Compound  Symmetry  Case  Theory  Remark  Result  expt.
Rh4 Sr3  Immm, #71  -  PBEsol  -  ΔHf -0.05 eV/atom  -
Ba1 Cu2 S4 Ti1  P21/c, #14  (010) surface  HSE06, as a correction to r2SCAN+rVV10  -  ionisation potential at the HSE06 level 4.94 eV; HSE06 electron affinity of the most stable surface 2.50 eV  -
Bi5 O5 Sc9  P-1, #2  -  r2SCAN+rVV10  -  bulk modulus K 88 GPa  -
Lu2 N3 Zr1  P63/mmc, #194  (10-14) surface  r2SCAN  -  surface energy 2.07 J m-2  -
Hf2 N2 Po1  P-4m2, #115  -  r2SCAN  -  average volume per atom 19.9 A^3/atom  -
orthorhombic CaVO3  -  (110) surface  r2SCAN  -  surface energy 1.14 J m-2  -
K1 N1 O2 Zr2  P63/mmc, #194  -  r2SCAN  -  volumetric mass density 5.38 g/cm³; energy relative to competing phases 195 meV per atom; atomization energy per atom 6.11 eV/atom; DOS at the Fermi level 0.04 per eV per atom  -
Ga2 Pt1 Zr1  Cmcm, #63  -  r2SCAN  -  ΔHf -0.86 eV/atom  -
As1 V1 W4  I4/mmm, #139  -  r2SCAN  -  magnetic moment 0.00 μB/atom  -
Pd3 Rb2 Se4  Fmmm, #69  -  r2SCAN  -  average volume per atom 27.5 A^3/atom  -
ordered CuIn0.5Al0.5S2  I-4, #82  -  DD-r2SCANH with spin-orbit coupling  -  DD-r²SCANH direct–fundamental gap difference Eg,dir − Eg 0.00 eV  -
Cs1 Ni2 Sb2  I4/mmm, #139  -  r2SCAN+rVV10  -  ΔHf -0.26 eV/atom  -
β-MnO2  P42/mnm, #136  -  r2SCAN+U  -  G-modulus 118 GPa; elastic modulus 306 GPa  -
Ca2 O3 Sr1  I4/mmm, #139  (001) surface  r2SCAN  -  surface energy 0.63 J m-2  -
Sc5As2  Cmcm  -  r2SCAN  -  G-modulus 56 GPa; elastic modulus 136 GPa  -
GeSe2  I212121  -  r2SCAN+rVV10  -  average volume per atom 26.2 A^3/atom  -
Nb1 Os1 Ti4  C2/m, #12  -  r2SCAN  -  G-modulus 64 GPa; elastic modulus 170 GPa  -
Ho3 O12 Sb5  I-43m, #217  -  r2SCAN  -  volumetric mass density 6.95 g/cm³; energy relative to competing phases -44 meV per atom  -
ordered W1.5Mo1.5ReSi8  Pmmm, #47  -  r2SCAN  -  volumetric mass density 8.65 g/cm³; energy relative to competing phases 33 meV per atom; atomization energy per atom 5.80 eV/atom; DOS at the Fermi level 0.22 per eV per atom  -
Ho1 O1 P1 Zn1  P4/nmm, #129  -  r2SCAN  -  average volume per atom 16.1 A^3/atom  -
LiPt2Al  I4/mmm  (001) surface  r2SCAN+rVV10  -  surface energy 2.01 J m-2  -
ordered Sn0.1Ge0.4Si0.5  I-4, #82  (301) surface  r2SCAN  may be polar  surface energy 1.29 J m-2  -
KBC6H2  C2/m, #12  -  r2SCAN  -  calculated band gap Eg 1.00 eV  -
Al2 C5 Hf7  R-3m, #166  (10-11) surface  r2SCAN  -  surface energy 2.32 J m-2  -
Co3PtCu2  P-3m1  -  r2SCAN  -  ΔHf -0.02 eV/atom  -
Ni9 Pr1 Si2  I41/amd, #141  -  r2SCAN  4f moments left out  magnetic moment 0.00 μB/atom  -
Au6 Pb1 Sn1  P4/nmm, #129  -  PBEsol  -  ΔHf 0.00 eV/atom  -
wurtzite InN  P63mc, #186  -  the RPA on formation and cohesion (on r2SCAN's orbitals)  from fcc In  random-phase-approximation (RPA) formation energy -0.04 eV/atom  formation enthalpy = -21 kJ/mol (wurtzite, 298 K)
H3 Ni1 Yb1  Pm-3m, #221  -  r2SCAN  -  G-modulus 59 GPa; elastic modulus 152 GPa  -
Ba2 Cs2 O4 Sr1  R3m, #160  -  r2SCAN+rVV10  -  ΔHf -2.31 eV/atom  -
Al1 Li1 S2  I-42d, #122  -  r2SCAN  -  G-modulus 25 GPa; elastic modulus 63 GPa  -
SrPtSb  P-6m2  (0001) surface  r2SCAN  -  surface energy 0.93 J m-2  -